First-principles data

With optB88-vdW, we obtain for Cl1 Cs1 I1 Rb1 [P4mm] (ε_biax = -3.6% in the (001) plane) a strain energy Es of 15.45 meV atom⁻¹ and a ⟨σ∥⟩ (tension positive) of -1.512 GPa. With PBE, we obtain for wurtzite magnesia (uniaxially strained by +0.8% along [0001]) a strain energy Es of 0.158 meV atom⁻¹ and a uniaxial normal stress (compression negative) of 0.471 GPa. With LAK, we obtain for C2 Li2 Pt1 [P-3m1] (uniaxially strained by +0.5% along [11-20]) a strain energy Es of 0.027 meV atom⁻¹ and a uniaxial normal stress (compression negative) of 0.177 GPa. With revPBE, we obtain for a two-dimensional structure of Sb2 Se1 Te2 (under an in-plane biaxial strain of +2%) a strain energy Es of 4.882 meV atom⁻¹ and an average in-plane stress (tensile positive) of 1.399 N/m. With PET-OMat-S (machine-learned potential), we obtain for Mo1 O7 Sr3 Ti1 [I4mm] (ε_biax = +3% in the (100) plane) a strain energy Es of 17.68 meV atom⁻¹ and a ⟨σ∥⟩ (tension positive) of 6.673 GPa. With SevenNet-0 (machine-learned potential), we obtain for Ge1 Si4 [R3m] (uniaxially strained by +3% along [0001], zero transverse strain) a strain energy Es of 8.094 meV atom⁻¹ and a uniaxial normal stress (compression negative) of 3.972 GPa. Calculations on S1 Se1 Zn2 [P3m1] (under biaxial strain of +1.5% in the (0001) plane, other dimensions fixed) with PET-MAD-S 1.6 (machine-learned potential) yield a strain energy Es of 4.599 meV atom⁻¹ and a ⟨σ∥⟩ (tension positive) of 2.248 GPa. Calculations on Al2 Cu3 Ni3 [P-4m2] (ε_biax = -1.5% in the (110) plane) with PET-OMat-S (machine-learned potential) yield a strain energy Es of 4.392 meV atom⁻¹ and a ⟨σ∥⟩ (tension positive) of -4.011 GPa.